At the LDA level, Ta$_2$ScYO$_8$ [P1, #1] (remark: doubtful: it includes the strain energy of another functional's geometry) shows an energy of mixing from YTaO4 and ScTaO4 in the P21 structure of 10.03 meV/atom.